First-principles data

Task: estimate the B3PW91 result for MgAl4As4Se (space group #160).
Answer: computed minimum direct band gap 2.870 eV

Q: What does HSE give for ZnCd3SSe2Te (space group Cm)?
A: The computed minimum direct band gap is 1.349 eV.

Task: estimate the HSE result for Rb4HCl2Br (space group #10) (+0.5% uniaxial strain along [100]).
Answer: computed minimum direct band gap 4.675 eV, elastic strain energy 0.045 meV per atom and applied uniaxial stress (σ > 0 for tension) 0.079 GPa

Task: estimate the TM result for YAgSe2 (space group #12) (+0.5% biaxial strain in the (010) plane).
Answer: computed minimum direct band gap 1.835 eV

Task: estimate the optB86b-vdW result for HfPt4S10 (space group #12) (on the lattice of HfSn4S10).
Answer: computed minimum direct band gap 1.089 eV

Task: estimate the GLLB-SC result for InAl3P2As2 (space group #38).
Answer: computed minimum direct band gap 2.099 eV

Task: estimate the HSE result for Pb2BiNbO6 (space group C2/m).
Answer: computed minimum direct band gap 2.854 eV

Task: estimate the GGA-PBEsol result for CaNiF6 (space group #148) (+4.5% uniaxial strain along [1-100]).
Answer: computed minimum direct band gap 1.565 eV